Calculated properties

Al1 Co1 Ge1 (#129) by OFR2 -> formation energy from the elements -0.33 eV per atom
B2 Ca1 Rh2 (#70) by PET-OMAD-S (machine-learned potential) -> formation energy from the elements -0.62 eV per atom
ordered ZnS$_{0.4}$Se$_{0.4}$Te$_{0.2}$ (#160) by vdW-DF-C09 -> formation energy from the elements -0.62 eV per atom
Pb1 Se1 Sr4 Te4 (#8) by MACE-MPA-0 (machine-learned potential) -> formation energy from the elements -1.55 eV per atom
Hg8SeTe7 (P-4m2) by PET-OMat-S (machine-learned potential) -> formation energy from the elements -0.16 eV per atom
Ag1 Sc1 Y1 (#107) by SevenNet-l3i5 (machine-learned potential) -> formation energy from the elements -0.19 eV per atom
Al1 Ca1 Cu1 (#187) by mBEEF -> formation energy from the elements -0.19 eV per atom
Bi1 Cu2 La1 O2 Se2 (#99) by rMS-RPBEl -> formation energy from the elements -1.22 eV per atom
Re3Ag (Cmmm) by PBEsol -> formation energy from the elements 0.46 eV per atom
CaYS2 (P63/mmc) by HSE06 (remark: doubtful: it includes the strain energy of another functional's geometry) -> formation energy from the elements -2.19 eV per atom
As1 Co2 O8 P1 (#2) by HSE06+D3(BJ) -> formation energy from the elements -1.46 eV per atom
F6 In2 Mn1 Zn1 (#225) by PBEsol -> formation energy from the elements -1.98 eV per atom
Al4 Mo1 Pt2 Ta1 (#47) by HSE06 -> formation energy from the elements -0.57 eV per atom
Cd1 Cu2 S2 Se2 Si1 (#5) by MACE-MPA-0 (machine-learned potential) -> formation energy from the elements -0.45 eV per atom
Ni2 Pb7 Sn1 (#5) by rev-vdW-DF2 (remark: doubtful: it includes the strain energy of another functional's geometry) -> formation energy from the elements 0.11 eV per atom
Au1 In2 Ni2 (#156) by PBEsol -> formation energy from the elements -0.17 eV per atom
In4SiGe3O14 (R-3m) by LDA (remark: doubtful: it includes the strain energy of another functional's geometry) -> formation energy from the elements -2.12 eV per atom
ZrZn3 (P63/mmc) by MACE-MPA-0 (machine-learned potential) -> formation energy from the elements -0.29 eV per atom
Ca1 Na1 Sb1 (#216) by mBEEF -> formation energy from the elements -0.86 eV per atom
hafnium tin carbide MAX phase by PBEsol -> formation energy from the elements -0.85 eV per atom
Sc3Cu2Zn (P4/mmm) by r²SCAN -> formation energy from the elements -0.33 eV per atom
Ga3 Ge1 Ni4 (#123) by SevenNet-l3i5 (machine-learned potential) (remark: doubtful: it relaxed to a cell whose proportions differ from the given one's by over 8%) -> formation energy from the elements -0.30 eV per atom
NiCu2Al4 (I4/mmm) by MACE-MPA-0 (machine-learned potential) -> formation energy from the elements -0.25 eV per atom
Mg4 O7 Zn3 (#139) by PBEsol -> formation energy from the elements -2.21 eV per atom